DFT results

When Al2K2SSe3 in Pm, monoclinic is calculated with GGA-PBEsol, the mean distance from the K site to its 12 nearest neighbours is 3.719 Å.